Simulation summary

Task: estimate the B3LYP-D4/C-PCM result for TS1 for Si–Ge cleavage by HF in the SiGe cluster model SiF3-Ge(GeH3)3 in aqueous solution (3 further explicit waters, etchant at 1 mol/L, associative path; at this point: Si-F forms and H transfer).
Answer: r(Si–Ge_leaving) 2.373 Å, imaginary frequency magnitude 159 1/cm, Si···F distance for the bond being formed 2.388 Å and entering group–reaction centre–leaving group angle 82 °

Q: What does r²SCAN+rVV10 on r²SCAN geometries give for cleavage fracture on a (111) plane decorated with As_Si substitutional defects in CoSi2 (space group Fm-3m, #225) (fluorite prototype, 2.05 As/nm² or 1 per 4 primitive cells in the plane, uncharged cell, cleavage between planes with d = 1.53 Å, Si outermost on both fracture surfaces) (remark: not checked against measurements)?
A: The change in relaxed work of separation per As atom (bulk-to-surface segregation energy, negative if embrittling) is -1.37 eV, the relative shift of the relaxed separation work from the pure-crystal value is -11.7 % and the relaxed work of separation W_sep (both surfaces combined) is 3.39 J/m2.

Task: estimate the HSE06 result for an Al vacancy neighboring a Hf dopant on an Al site (VAl–HfAl) in wurtzite AlN (space group P6_3mc, #186) (charge 0, spin 1, about Cs symmetry, nucleus: Hf with 5 N at 1.95 to 2.60 Å, part of the defect, 4.3 Å from the atom with the most spin) (remark: the isotropic part lacks core polarization).
Answer: ¹⁷⁷Hf principal hyperfine coupling constant (smallest in magnitude) -0.44 MHz, hafnium-177 hyperfine interaction tensor eigenvalue with the middle absolute value -1.14 MHz and largest-magnitude principal value of the ¹⁷⁷Hf hyperfine tensor -1.29 MHz

Task: estimate the r²SCAN-D4//ωB97X-D3(BJ) result for the gas-phase protolysis WOClI3 + HI → WOI4 + HCl (remark: the same calculation in ωB97M-V missed its lab check on activation energies).
Answer: enthalpy of the singlet transition state relative to the separated reactants at 298 K 36.8 kJ mol⁻¹

Q: What does PBEsol give for the band of the O-H stretch of hydrogen-bonded OH bonded to Si (the higher in wavenumber of 2 such; 2 modes per cell) at the reacting site before the step O-H* + HfCl4 → O-HfCl3* + HCl on α-quartz SiO2(0001) with 9.7 geminal silanols per nm² (1.4 nm² cell) (remark: not checked against measurements)?
A: The IR intensity per cell from the dynamic dipole normal to the surface is 0.0 km/mol.

Task: estimate the HSE06 result for a Cr dopant on a Zn site (CrZn) in zinc-blende ZnS (ground-state structure at each charge state q) (remark: not checked against measurements).
Answer: ΔE^f (q = 0, hydrostatic, ΔV/V0 = -1.5%) 28 meV, ΔE^f (q = 0, hydrostatic, ΔV/V0 = +1.5%) -27 meV, strain-induced change in formation energy of the defect in charge state 0, most favourable orientation, (001) biaxial strain of -2% -19 meV, strain-induced change in formation energy of the defect in charge state 0, most favourable orientation, (001) biaxial strain of +2% -120 meV, formation enthalpy change of the defect in charge state 0 with uniaxial loading along [110] to -1% strain, preferred orientation -6 meV and formation enthalpy change of the defect in charge state 0 with uniaxial loading along [110] to +1% strain, preferred orientation -31 meV

Task: estimate the RPBE on rescaled r²SCAN geometries result for an isolated [111] wire in vacuum, 0.77 nm in diameter, of AlNb3 (space group Pm-3n, #223) (modeled as a periodic Al6Nb18 cell of 24 atoms) (remark: this method missed its lab check on elements' work functions).
Answer: work function 3.42 eV

Task: estimate the DD-PBE0 on HSE06 geometries result for a Si dopant on a P site (SiP) in zinc-blende GaP (space group F-43m, #216) (charge 0, spin 1/2, about Cs symmetry, nucleus: Si with 4 Ga at 2.36 to 2.45 Å, part of the defect and with the most spin) (remark: probably depends on the cell's size; sensitive to the k-mesh).
Answer: local spin population from Voronoi analysis 0.173 electrons